First-principles data

## niobium mononitride (space group I41md, no. 109), -1.5% biaxial strain in the (001) plane
PET-OMAD-S (machine-learned potential) results
frequency of the lowest Γ-point optical mode (negative values denote imaginary frequencies): 221.0 cm⁻¹

## AlGa3O6 (space group Cm, no. 8), -1% biaxial strain in the (010) plane
GFN1-xTB (tight binding) results
atomic volume: 10.9 Å³ per atom

## B1 vanadium monocarbide, +2% biaxial strain in the (001) plane, other dimensions held
r2SCAN results
remark: without LO-TO splitting
highest optical phonon frequency at Γ: 529 cm⁻¹

## La2ScAlO6 (space group P4/mmm, no. 123)
PBE results
computed minimum direct band gap: 2.950 eV